DFT results

Calculations on Zr_Si^{0} (14-fold site) in ZrTiGeSi3 (C2221, no. 20) (36-atom supercell) with HSE06 yield a density of states within about 0.4 eV of the Fermi energy of 0.324 states/eV per atom.
With r2SCAN, we obtain for Br_O (next to 6 Ba) in Ba3SiO5 (I4/mcm, no. 140) (on 1 of 20 sublattice sites) (remark: doubtful: the moment doesn't fit the electron count, so bands are partly filled on this k-mesh) a total magnetization of the cell of 0.795 μB and a maximum site-projected spin moment of 0.031 μB.
With PBEsol, we obtain for Au_Pd in PdNi3GeSi3 (R3, no. 146) (on 1 of 4 sublattice sites) a density of states within about 0.4 eV of the Fermi energy of 0.423 states/eV per atom.
Calculations on V_Sb^{0} in HfRh6Sb (P4/mmm, no. 123) (relative to the pure elements, supercell of 32 atoms) with PET-OMat-S (machine-learned potential) yield an E_form of 3.48 eV.
Calculations on Al6N5As (P31m) with r2SCAN yield an electron effective mass m* of 0.29 m0.
Calculations on Mn substituting for Ge (site 1 of 2) in Ge (P43212) (1 in 48) with PBEsol yield a substitution energy of 1.87 eV.
Calculations on the CaBe2Ge2-type TbIr2Si2 (100) surface (t_film = 6.1 Å) with HSE06 yield a work function Φ of 4.17 eV.
Calculations on Au_Ru in RuRhPt2Al4 (P4mm, no. 99) (on 1 of 4 sublattice sites) with r2SCAN yield a density of states within about 0.4 eV of the Fermi energy of 0.324 states/eV per atom.
With HSE06+D3(BJ), we obtain for ScSiSe3 (R-3, no. 148) (remark: doubtful: it includes the strain energy of another functional's geometry) a formation energy of -1.23 eV atom⁻¹.
Calculations on V_O^{0} (site 4 of 4) in TaNbO4 (I41, no. 80) (24-atom supercell) with HSE06 yield a calculated maximum gap around the Fermi energy of 0.716 eV and a calculated HOMO-LUMO gap of 0.716 eV.
With HSE06+D3(BJ), we obtain for I substituting for S in 1T-TiS2 (P-3m1) (1 in 18) (remark: doubtful: it includes the strain energy of another functional's geometry) a substitution energy of 0.68 eV.
Calculations on a sheet of NbW3S8 (Pm) (1 layer) with rev-vdW-DF2 yield a work function Φ of 5.81 eV.
Calculations on Pd3Cu2Au3 (Amm2, no. 38) with HSE06 yield a density of states within about 0.4 eV of the Fermi energy of 0.267 states/eV per atom.
Calculations on Zr3Rh2PdAl2In (Amm2) with r2SCAN yield a compression modulus of 147 GPa.
Calculations on the (100) surface of Zr4RhGe (I422) (9.8 Å film) with r2SCAN yield a work function Φ of 3.18 eV.
With rMS-RPBEl, we obtain for the (100) surface of Ta2WMo8 (C2/m) (15.5 Å film) a density of states within about 0.2 eV of the Fermi energy of 0.686 states/eV per atom.